| formula | space group | theory | anisotropic Migdal–Eliashberg critical temperature T_c with spin–orbit coupling (SOC) [K] |
|---|---|---|---|
| alpha-LiBi | - | anisotropic Eliashberg theory in PBEsol, with spin-orbit coupling | 1.4 |
| BaPb | Cmcm, no. 63 | anisotropic Eliashberg theory in PBEsol, with spin-orbit coupling | 0.0 |
| B2 MgTl | - | anisotropic Eliashberg theory in PBEsol, with spin-orbit coupling | 2.0 |